| Formula | Symmetry | Method | Shear modulus μ [GPa] | Young's modulus (Y) [GPa] |
|---|---|---|---|---|
| Tl3PmS3 | No. 11 | r2SCAN+rVV10 | 13 | 33 |
| Zr3S4 | No. 65 | r2SCAN meta-GGA | 51 | 131 |